According to HSE06+D3, γ-GaSe (space group R3m) (+4.5% shear strain between [11-20] and [1-100]) has a lowest optical phonon at the zone centre (negative if imaginary) of 58.01 cm⁻¹. According to DFT (r2SCAN), Zn2Mg3Te5 (space group I-4m2, No. 119) (+2.25% uniaxial strain along [001]) has an energy relative to the unstrained cell of 1.638 meV/atom and a uniaxial stress, positive in tension of 0.760 GPa. According to DFT-PBEsol, Ba2B2S5 (space group P1, No. 1) has a static dielectric constant of 7.7. According to TM, Ga5FeSc (space group P4/mmm, No. 123) has a volume of 15.6 Å³/atom. At the DFT (r2SCAN) level, In2AlGa2P4As (space group Cm) shows a static dielectric constant of 12.0. At the DFT-PBEsol level, Al4GeAs2Se (space group I-42m, No. 121) shows a bulk modulus of 66 GPa. At the hybrid DFT (HSE06) level, Cu3SrO4 (space group Cmmm, No. 65) (remark: doubtful) shows a largest spin moment on one atom of 0.651 μB. At the r2SCAN+D3(BJ) level, Mo2HfWS8 (space group P-6m2, No. 187) shows a volume of 18.9 Å³/atom.